DFT results

LAK ΔSCF on r2SCAN geometries run on a-InGaZnO (In:Ga:Zn = 1:1:2), Ga atom (with a share of the trapped electrons; neighbours O at 1.85, 1.85 and 1.87 Å; nearest metal In at 2.56 Å; 2.82 Å from the defect) at interstitial H (charge -1; as a hydroxyl; nearest metals Ga at 2.5 Å, In at 2.7 Å, Ga at 2.8 Å, In at 3.0 Å and Zn at 3.1 Å) (remark: not checked against measurements; a learned potential made the glass; the structure isn't a minimum in HSE06; metals trap two of the electrons, and in HSE06 such forms are almost never as stable as charge +1; includes a lasting rearrangement of the glass; without the cell's charged background, about 0.2 eV higher per unit of positive charge) finished: core-electron binding energy shift ΔCEBE of Ga 2p from the Ga mean in the defect-free film = -0.57 eV
HSE06 ΔSCF on r2SCAN geometries run on melt-quenched amorphous InGaZnO4 (quench rate 270 K/ps), Ga atom (neighbours O at 1.84, 1.86, 1.86 and 1.88 Å; nearest metal In at 3.01 Å), defect-free quenched configuration #1 (remark: not checked against measurements; a learned potential made the glass) finished: core-electron binding energy shift ΔCEBE of Ga 2p from the Ga mean in the defect-free film = -0.05 eV
r2SCAN ΔSCF run on wurtzite GaN (P6_3mc, #186), lithium at an interstitial site, charge +1, atom: Ga with 4 N at 1.89 to 2.01 Å and 1 Li at 2.32 Å, 2.3 Å from the defect (remark: such values missed their lab check, which had only other elements) finished: Ga 2p core-level binding energy shift from the defect-free crystal = 0.63 eV, initial-state Ga 2p binding-energy shift with respect to the pristine crystal = 0.69 eV, ΔEB(Ga 2p) due to final-state effects (vs. the pristine host) = -0.06 eV
r2SCAN ΔSCF run on amorphous In-Ga-Zn oxide (In:Ga:Zn = 2:2:1), Ga atom (neighbours O at 1.86, 1.87, 1.89 and 1.91 Å; nearest metal Ga at 2.85 Å; 2.8 Å from the defect) at interstitial H (charge +1; as a hydroxyl; nearest metals Ga at 2.4 Å, Zn at 2.5 Å, Ga at 2.5 Å, Ga at 2.8 Å and In at 2.9 Å) (remark: not checked against measurements; a learned potential made the glass; includes a lasting rearrangement of the glass; without the cell's charged background, about 0.2 eV higher per unit of positive charge) finished: core-electron binding energy shift ΔCEBE of Ga 2p from the Ga mean in the defect-free film = -0.11 eV
r2SCAN ΔSCF run on amorphous Ga2O3, Ga atom (neighbours O at 1.79, 1.85, 1.94 and 2.07 Å; nearest metal Ga at 3.01 Å; 2.43 Å from the defect) at an O vacancy (charge +2; the missing O was bonded to 3 Ga; nearest metals Ga at 2.4 Å, Ga at 2.5 Å, Ga at 2.6 Å, Ga at 3.5 Å and Ga at 3.5 Å) (remark: not checked against measurements; a learned potential made the glass; includes a lasting rearrangement of the glass; without the cell's charged background, about 0.2 eV higher per unit of positive charge) finished: core-electron binding energy shift ΔCEBE of Ga 2p from the Ga mean in the defect-free film = 1.15 eV
LAK ΔSCF on r2SCAN geometries run on amorphous In-Ga-Zn oxide (In:Ga:Zn = 1:3:6), random atom, defect-free (remark: not checked against measurements; a learned potential made the glass) finished: mean Ga 2p core-level binding-energy shift over 8 sites (relative to the Ga mean in the defect-free film) = -0.06 eV, Eb(Ga 2p, lowest of 8 sites) − Eb(Ga 2p, defect-free film mean) = -0.36 eV, Ga 2p chemical shift with respect to the average Ga 2p binding energy in the defect-free film, highest of 8 sites = 0.38 eV, Ga 2p XPS BE shift variability between sites (1 SD, n = 8) = 0.22 eV, mean In 3d core-level binding-energy shift over 8 sites (relative to the In mean in the defect-free film) = 0.09 eV, Eb(In 3d, lowest of 8 sites) − Eb(In 3d, defect-free film mean) = -0.14 eV
HSE06 ΔSCF on r2SCAN geometries run on a-InGaZnO (In:Ga:Zn = 5:1:3), Ga atom (neighbours O at 1.80, 1.86 and 1.87 Å; H at 1.70 Å; nearest metal In at 2.95 Å; 1.7 Å from the defect) at an O vacancy holding one H (charge +1; as H on metal; the missing O was bonded to 2 In, 1 Ga and 1 Zn; nearest metals Ga at 2.0 Å, In at 2.3 Å, In at 2.5 Å, Zn at 2.5 Å and In at 3.4 Å) (remark: not checked against measurements; a learned potential made the glass; without the cell's charged background, about 0.2 eV higher per unit of positive charge) finished: core-electron binding energy shift ΔCEBE of Ga 2p from the Ga mean in the defect-free film = 0.25 eV
PBEsol ΔSCF on r2SCAN geometries run on corundum (Al2O3), hydrogen at an interstitial site complexed with substitutional gallium on the aluminum site, charge -1, atom: Ga with 1 H at 1.58 Å and 6 O at 1.95 to 2.22 Å, part of the defect (remark: such values missed their lab check, which had only other elements) finished: Ga 2p BE shift referenced to the gallium-on-aluminum defect with charge 0 = -0.89 eV
LAK ΔSCF on r2SCAN geometries run on a-InGaZnO (In:Ga:Zn = 2:1:1), Ga atom (with a share of the trapped electrons; neighbours O at 1.82, 1.90 and 1.95 Å; nearest metal In at 2.71 Å; 1.67 Å from the defect) at an O vacancy (charge 0; the missing O was bonded to 1 In and 2 Ga; nearest metals In at 1.5 Å, Ga at 1.7 Å, Ga at 2.8 Å, Zn at 3.2 Å and Zn at 3.3 Å) (remark: not checked against measurements; a learned potential made the glass) finished: core-electron binding energy shift ΔCEBE of Ga 2p from the Ga mean in the defect-free film = -0.37 eV
r2SCAN ΔSCF run on amorphous In-Ga-Zn oxide (In:Ga:Zn = 1:3:2), Ga atom (neighbours O at 1.83, 1.85 and 1.92 Å; H at 1.57 Å; nearest metal Ga at 2.88 Å; 1.57 Å from the defect) at an O vacancy holding one H (charge -1; as H on metal; the missing O was bonded to 1 In and 3 Ga; nearest metals Ga at 1.8 Å, Ga at 2.2 Å, In at 2.2 Å, Ga at 2.4 Å and Ga at 3.0 Å) (remark: not checked against measurements; a learned potential made the glass; metals trap two of the electrons, and in HSE06 such forms are almost never as stable as charge +1; includes a lasting rearrangement of the glass; without the cell's charged background, about 0.2 eV higher per unit of positive charge) finished: core-electron binding energy shift ΔCEBE of Ga 2p from the Ga mean in the defect-free film = -0.19 eV
LAK ΔSCF on r2SCAN geometries run on a-GaZnO (Ga:Zn = 1:1), Ga atom (neighbours O at 1.81, 1.83, 1.86 and 1.98 Å; nearest metal Zn at 2.98 Å; 2.7 Å from the defect) at interstitial H (charge +1; as a hydroxyl; nearest metals Zn at 2.4 Å, Zn at 2.4 Å, Zn at 2.5 Å, Ga at 2.6 Å and Ga at 2.7 Å) (remark: not checked against measurements; a learned potential made the glass; includes a lasting rearrangement of the glass; without the cell's charged background, about 0.2 eV higher per unit of positive charge) finished: core-electron binding energy shift ΔCEBE of Ga 2p from the Ga mean in the defect-free film = 0.16 eV
LAK ΔSCF on r2SCAN geometries run on amorphous Ga-Zn oxide (Ga:Zn = 1:2), Ga atom (neighbours O at 1.85, 1.86, 1.86 and 1.90 Å; nearest metal Ga at 2.93 Å; 2.84 Å from the defect) at interstitial H (charge +1; as a hydroxyl; nearest metals Zn at 2.5 Å, Zn at 2.7 Å, Zn at 2.8 Å, Ga at 2.8 Å and Ga at 3.1 Å) (remark: not checked against measurements; a learned potential made the glass; includes a lasting rearrangement of the glass; without the cell's charged background, about 0.2 eV higher per unit of positive charge) finished: core-electron binding energy shift ΔCEBE of Ga 2p from the Ga mean in the defect-free film = -0.04 eV
LAK ΔSCF on r2SCAN geometries run on a-GaZnO (Ga:Zn = 5:1), Ga atom (neighbours O at 1.84, 1.86, 1.89, 1.96 and 2.06 Å; nearest metal Ga at 2.84 Å; 2.56 Å from the defect) at an O vacancy (charge +2; the missing O was bonded to 3 Ga; nearest metals Ga at 2.3 Å, Ga at 2.3 Å, Ga at 2.6 Å, Ga at 2.8 Å and Ga at 3.5 Å) (remark: not checked against measurements; a learned potential made the glass; without the cell's charged background, about 0.2 eV higher per unit of positive charge) finished: core-electron binding energy shift ΔCEBE of Ga 2p from the Ga mean in the defect-free film = -0.21 eV
LAK ΔSCF on r2SCAN geometries run on a-GaZnO (Ga:Zn = 2:1), Ga atom (neighbours O at 1.84, 1.85, 1.89, 1.95 and 2.28 Å; nearest metal Ga at 2.90 Å; 2.37 Å from the defect) at interstitial H (charge +1; as a hydroxyl; nearest metals Ga at 2.4 Å, Zn at 2.5 Å, Zn at 2.5 Å, Ga at 2.7 Å and Ga at 2.8 Å) (remark: not checked against measurements; a learned potential made the glass; without the cell's charged background, about 0.2 eV higher per unit of positive charge) finished: core-electron binding energy shift ΔCEBE of Ga 2p from the Ga mean in the defect-free film = 0.72 eV
r2SCAN ΔSCF run on wurtzite ZnO (P6_3mc, #186), substitutional tin on the zinc site complexed with substitutional gallium on the zinc site, charge +1, atom: Ga with 4 O at 1.84 to 1.87 Å, part of the defect (remark: such values missed their lab check, which had only other elements) finished: Ga 2p BE shift referenced to the gallium-on-zinc defect with charge +1 = -0.16 eV, initial-state term of ΔEB(Ga 2p) (reference: Ga on the Zn site, defect charge +1) = -0.07 eV, core-hole screening contribution to the Ga 2p binding-energy shift with respect to substitutional Ga_Zn with charge +1 = -0.09 eV
LAK ΔSCF on r2SCAN geometries run on a-InGaZnO (In:Ga:Zn = 1:1:4), Ga atom (neighbours O at 1.84, 1.84 and 1.84 Å; H at 1.65 Å; nearest metal Zn at 3.09 Å; 1.65 Å from the defect) at an O vacancy holding one H (charge -1; as H on metal; the missing O was bonded to 2 Ga and 1 Zn; nearest metals Ga at 1.8 Å, Zn at 1.9 Å, Ga at 2.7 Å, Ga at 3.1 Å and Ga at 3.4 Å) (remark: not checked against measurements; a learned potential made the glass; it may ionize in a larger cell; metals trap two of the electrons, and in HSE06 such forms are almost never as stable as charge +1; without the cell's charged background, about 0.2 eV higher per unit of positive charge) finished: core-electron binding energy shift ΔCEBE of Ga 2p from the Ga mean in the defect-free film = -0.14 eV
r2SCAN ΔSCF run on zinc-blende GaAs (F-43m, #216), substitutional nitrogen on the arsenic site complexed with an arsenic-on-gallium antisite, charge 0, atom: Ga with 1 N at 1.93 Å and 3 As at 2.46 to 2.53 Å, 1.9 Å from the defect (remark: such values missed their lab check, which had only other elements; one k-point can split like atoms by about 0.3 eV) finished: Ga 2p core-level binding energy shift from the defect-free crystal = -0.11 eV, initial-state Ga 2p binding-energy shift with respect to the pristine crystal = -0.24 eV, ΔEB(Ga 2p) due to final-state effects (vs. the pristine host) = 0.13 eV
HSE06 ΔSCF on r2SCAN geometries run on a-InGaZnO (In:Ga:Zn = 1:4:1), Ga atom (neighbours O at 1.83, 1.86 and 1.92 Å; H at 1.55 Å; nearest metal Zn at 2.95 Å; 1.55 Å from the defect) at interstitial H (charge -1; as H on metal; nearest metals Ga at 1.6 Å, Ga at 2.9 Å, Ga at 3.1 Å, In at 3.2 Å and In at 3.2 Å) (remark: not checked against measurements; a learned potential made the glass; usually not the lowest form at this charge; includes a lasting rearrangement of the glass; without the cell's charged background, about 0.2 eV higher per unit of positive charge) finished: core-electron binding energy shift ΔCEBE of Ga 2p from the Ga mean in the defect-free film = -0.48 eV
PBEsol ΔSCF on HSE06 geometries run on amorphous HfO2 on amorphous InGaZnO4, Ga atom (bonded to 5 O at 1.84 to 2.03 Å; 1.0 Å into the amorphous InGaZnO4 from the interface) in a stack (remark: atoms' shifts narrowly missed their lab check; one small model of the interface) finished: Ga 2p core-level shift with respect to the mean binding energy in the a-InGaZnO4 interior = -0.50 eV, initial-state Ga 2p CLS (vs. a-InGaZnO4 interior average) = -0.57 eV, screening contribution to the Ga 2p binding energy shift relative to the average in the amorphous InGaZnO4 interior = 0.07 eV
PBEsol ΔSCF on HSE06 geometries run on (1-100) GaN capped with SiO2, Ga atom (bonded to 4 N at 1.94 to 1.98 Å; 1.6 Å into the GaN from the interface) in a stack (remark: atoms' shifts narrowly missed their lab check; one small model of the interface) finished: Ga 2p core-level shift with respect to the mean binding energy in the GaN interior = 0.41 eV, initial-state ΔBE(Ga 2p) vs. mean line in the GaN interior = 0.26 eV, Ga 2p binding-energy shift due to final-state effects (reference: average line inside the GaN) = 0.15 eV
PBEsol ΔSCF on HSE06 geometries run on bilayer of a-Al2O3 on top of a-InGaZnO4, Ga atom (bonded to 3 O at 1.83 to 1.98 Å and 1 N at 1.89 Å; bonded to the added N; 3.9 Å into the amorphous InGaZnO4 from the interface) at an O vacancy with added N (charge -1; 2.5 Å into the amorphous InGaZnO4 from the interface) in a stack (remark: atoms' shifts narrowly missed their lab check; one small model of the interface; includes a wider rearrangement of the stack) finished: Ga 2p core-level shift with respect to the mean binding energy in the interior of a-InGaZnO4 without the defect = -0.42 eV, initial-state (IS) core-level shift ΔEIS of Ga 2p, with the mean binding energy inside the defect-free amorphous InGaZnO4 taken as zero = -0.22 eV, Ga 2p final-state shift, referenced to the mean peak position in the interior of the pristine amorphous InGaZnO4 = -0.20 eV
r2SCAN ΔSCF run on a-InGaO (In:Ga = 1:1), Ga atom (neighbours O at 1.84, 1.86, 1.87 and 1.89 Å; nearest metal Ga at 3.02 Å; 3.1 Å from the defect) at interstitial H (charge +1; as a hydroxyl; nearest metals In at 2.7 Å, Ga at 2.7 Å, In at 2.7 Å, Ga at 2.8 Å and In at 2.9 Å) (remark: not checked against measurements; a learned potential made the glass; includes a lasting rearrangement of the glass; without the cell's charged background, about 0.2 eV higher per unit of positive charge) finished: core-electron binding energy shift ΔCEBE of Ga 2p from the Ga mean in the defect-free film = 0.37 eV
HSE06 ΔSCF on r2SCAN geometries run on a-InGaO (In:Ga = 1:5), Ga atom (neighbours O at 1.87, 1.91, 2.00 and 2.09 Å; H at 1.59 Å; nearest metal Ga at 3.01 Å; 1.59 Å from the defect) at an O vacancy holding two H (charge 0; as two H on metals; the missing O was bonded to 1 In and 3 Ga; nearest metals Ga at 2.1 Å, Ga at 2.1 Å, In at 2.3 Å, Ga at 2.8 Å and In at 3.5 Å) (remark: not checked against measurements; a learned potential made the glass) finished: core-electron binding energy shift ΔCEBE of Ga 2p from the Ga mean in the defect-free film = -0.51 eV
r2SCAN ΔSCF run on a-InGaZnO (In:Ga:Zn = 4:2:3), Ga atom (neighbours O at 1.81, 1.84 and 1.85 Å; H at 1.63 Å; nearest metal Zn at 2.79 Å; 1.63 Å from the defect) at an O vacancy holding one H (charge +1; as H on metal; the missing O was bonded to 1 In, 1 Ga and 1 Zn; nearest metals Ga at 1.8 Å, In at 2.1 Å, Zn at 2.4 Å, In at 3.2 Å and Zn at 3.3 Å) (remark: not checked against measurements; a learned potential made the glass; without the cell's charged background, about 0.2 eV higher per unit of positive charge) finished: core-electron binding energy shift ΔCEBE of Ga 2p from the Ga mean in the defect-free film = 0.54 eV